With r2SCAN, we obtain for an O atom (bonded to 2 In and 1 Ga at 1.85 to 2.17 Å) in amorphous In-Ga oxide (In:Ga = 1:1) (defect-free, quenched sample 5) (remark: such values missed their lab check; a learned potential made the glass) a C_Q (e²qQ/h) of ¹⁷O of 5.95 MHz and an electric field gradient asymmetry parameter of 0.34.

Calculations on an extra Hf atom in amorphous Ta50Si20N30 (relaxed from the largest voids, mean over sites) with r2SCAN (remark: this method missed its lab check; a learned potential made the glass; other atoms move most in some hops; a lower path may be missing; single hops understate the barrier to diffusion) yield a lowest single-hop migration barrier of 2.57 eV.